Calculated properties

| compound | symmetry | case | functional | remark | ²⁹Si isotropic hyperfine coupling constant [MHz] | b(²⁹Si) (A∥ = a + 2b) [MHz] |
|---|---|---|---|---|---|---|
| Si | - | nearest-neighbor F_i–Sn_Si pair, charge 0, spin 1/2, about Cs symmetry, nucleus: Si with 3 Si at 2.33 to 2.34 Å and 1 Sn at 2.51 Å, 2.51 Å from the atom with the most spin, mean of 2 alike | HSE06 hybrid DFT | this charge is never the stable one; probably depends on the cell's size; the isotropic part lacks core polarization | -38.6 | -2.85 |
| β-Si3N4 | No. 176 | P_Si, charge 0, spin 1/2, about C1 symmetry, nucleus: Si with 4 N at 1.72 to 1.74 Å, 3.13 Å from the atom with the most spin | HSE06 hybrid DFT | this charge is never the stable one; the isotropic part lacks core polarization | -95.2 | -5.31 |
| α-quartz SiO2 | - | nearest-neighbor V_O–Ge_Si pair, charge +1, spin 1/2, about C1 symmetry, nucleus: Si with 4 O at 1.61 to 1.62 Å, 3.11 Å from the atom with the most spin | r2SCAN on HSE06 geometries | this charge is never the stable one; the isotropic part lacks core polarization | -29.7 | -2.36 |
| 4H-SiC | - | nearest-neighbor O_i–O_C pair, 4H polytype, charge +1, spin 1/2, on the hexagonal site of C, about Cs symmetry, nucleus: Si with 3 C at 1.87 to 1.89 Å, with the most spin | r2SCAN on HSE06 geometries | this charge is never the stable one; the isotropic part lacks core polarization | -524 | -60.9 |